DFT results

crystal; space group; method; remark; energy of mixing from ZrTiSi2O8 and HfZrSi2O8 in the I-4m2 structure [meV/atom]
HfZr2TiSi4O16; P-4m2; HSEsol; doubtful: it includes the strain energy of another functional's geometry; 3.992